Simulation summary

[vdW-DF-cx] Sr19LaPd8In4 (space group Cm): near-Fermi-level density of states (DOS, window half-width ≈ 0.4 eV) = 0.593 states/eV per atom
[r2SCAN meta-GGA] ScPd2Zn3 (space group P6/mmm), Pt substituting for Pd, 25% Pt: near-Fermi-level density of states (DOS, window half-width ≈ 0.4 eV) = 0.507 states/eV per atom
[DFT (PBEsol)] MoCr₄ intermetallic (space group I4/m, #87), neutral molybdenum vacancy defect, 25-atom cell (remark: doubtful: the average over energy may be far from the value at the Fermi level itself, and can even change the other way): near-Fermi-level density of states (DOS, window half-width ≈ 0.4 eV) = 0.821 states/eV per atom
[r2SCAN meta-GGA] Y₄SbBi₃ (space group P2/c, #13) (remark: doubtful): near-Fermi-level density of states (DOS, window half-width ≈ 0.4 eV) = 0.110 states/eV per atom
[HSE06 hybrid DFT] TaCo₆Al intermetallic (space group P-6m2, #187): near-Fermi-level density of states (DOS, window half-width ≈ 0.4 eV) = 0.258 states/eV per atom, spin polarization near the Fermi level = -6.34 %, maximum local spin moment = 1.665 Bohr magnetons
[HSEsol] Sc₃NiAu₂ intermetallic (space group P-3m1, #164): near-Fermi-level density of states (DOS, window half-width ≈ 0.4 eV) = 0.534 states/eV per atom
[r2SCAN meta-GGA] Nb2TiVO8 (space group Imm2), F substituting for O (site 1 of 4), 1 in 24: near-Fermi-level density of states (DOS, window half-width ≈ 0.4 eV) = 0.312 states/eV per atom, spin polarization near the Fermi level = 65.84 %, net spin magnetisation per cell = 10 Bohr magnetons, maximum local spin moment = 1.955 Bohr magnetons
[r2SCAN meta-GGA] yttrium nickel selenide Y₅NiSe₄ (space group I4/m, #87), sulfur substituting for selenium, 1 in 12: near-Fermi-level density of states (DOS, window half-width ≈ 0.4 eV) = 0.595 states/eV per atom